1. tetragonal Cs$_{2}$Cu$_{3}$CdSe$_{4}$ [P4$_{2}$/mcm]: r²SCAN magnetic moment 0.00 Bohr magnetons per atom
2. orthorhombic CrBrCl [Cmc2$_{1}$]: r2SCAN+rVV10 magnetic moment 0.00 Bohr magnetons per atom
3. rhombohedral Hg$_{3}$MnO$_{2}$F$_{6}$ [R$\bar{3}$m]: r2SCAN+U+rVV10 magnetic moment 0.00 Bohr magnetons per atom
4. tetragonal MnFeRh$_{2}$Te$_{2}$ [P$\bar{4}$m2]: r²SCAN magnetic moment 1.50 Bohr magnetons per atom
5. Cu2HfSe3 [C2/m]: r2SCANh magnetic moment 0.00 Bohr magnetons per atom
6. FeHPO3 [C2/m]: r2SCAN+U magnetic moment 0.00 Bohr magnetons per atom
7. monoclinic ferrous perrhenate (FeRe$_{2}$O$_{8}$) [P2$_{1}$]: r2SCAN+U (remark: the magnetic order is undecided) magnetic moment 0.00 Bohr magnetons per atom
8. orthorhombic Hf$_{3}$Zr$_{5}$Si$_{8}$O$_{32}$ [C222]: r²SCAN magnetic moment 0.00 Bohr magnetons per atom
9. monoclinic cadmium pyrosulfate (CdS$_{2}$O$_{7}$) [P2$_{1}$/c]: r²SCAN magnetic moment 0.00 Bohr magnetons per atom
10. KLi2AlF6 [P63mc]: r²SCAN magnetic moment 0.00 Bohr magnetons per atom
11. hexagonal YAuO$_{2}$ [P6$_{3}$/mmc]: PBE magnetic moment 0.00 Bohr magnetons per atom
12. tetragonal ThZrO$_{4}$ [P4/mmm]: r²SCAN magnetic moment 0.00 Bohr magnetons per atom
13. double perovskite Sr$_{2}$YBiO$_{6}$: PBE magnetic moment 0.00 Bohr magnetons per atom
14. MgTe [F-43m]: PBE magnetic moment 0.00 Bohr magnetons per atom
15. TlScCr2O8 [P-3m1]: r²SCAN magnetic moment 0.00 Bohr magnetons per atom
16. orthorhombic Cs$_{2}$VP$_{2}$ [Ibam]: HSE06 magnetic moment 0.00 Bohr magnetons per atom
17. rhombohedral Na$_{2}$Mn$_{2}$GaO$_{4}$F [R$\bar{3}$m]: r2SCAN+U magnetic moment 0.00 Bohr magnetons per atom
18. Ac4BiO4Br [Cmmm]: r2SCANh magnetic moment 0.00 Bohr magnetons per atom
19. tetragonal Rb$_{3}$Mn$_{4}$CuP$_{4}$ [I4/mmm]: r²SCAN magnetic moment 0.00 Bohr magnetons per atom
20. rhombohedral Ba$_{2}$Mg$_{17}$ [R$\bar{3}$m]: PBE magnetic moment 0.00 Bohr magnetons per atom
21. cubic tungstia (WO$_{3}$) [I23]: r2SCAN+rVV10 magnetic moment 0.00 Bohr magnetons per atom
22. LaOs2Be2C [P4/mmm]: r²SCAN magnetic moment 0.00 Bohr magnetons per atom
23. tetragonal Co$_{2}$Ni$_{3}$Be [P4/mmm]: r²SCAN (remark: the magnetic order is undecided) magnetic moment 0.00 Bohr magnetons per atom
24. tetragonal Gd$_{2}$PdO$_{4}$ [I4/mmm]: r2SCAN+rVV10 magnetic moment 0.00 Bohr magnetons per atom
25. tetragonal KTlAu$_{2}$Se$_{4}$ [P4/m]: r2SCAN+rVV10 magnetic moment 0.00 Bohr magnetons per atom
26. orthorhombic CsAu$_{5}$Se$_{3}$ [Pmma]: PBE magnetic moment 0.00 Bohr magnetons per atom
27. CsFeO2 [P41212]: r²SCAN magnetic moment 0.00 Bohr magnetons per atom
28. SrGd2TlN [P4/mmm]: r²SCAN magnetic moment 0.00 Bohr magnetons per atom
29. orthorhombic Sc$_{3}$Cu$_{4}$Si$_{4}$ [Immm]: r²SCAN magnetic moment 0.00 Bohr magnetons per atom
30. rhombohedral LuZrNS [R3m]: PBE magnetic moment 0.00 Bohr magnetons per atom
31. monoclinic Ba$_{2}$ThSnO$_{6}$ [C2/m]: r²SCAN magnetic moment 0.00 Bohr magnetons per atom
32. RbSrBi [Pnma]: r2SCAN+rVV10 magnetic moment 0.00 Bohr magnetons per atom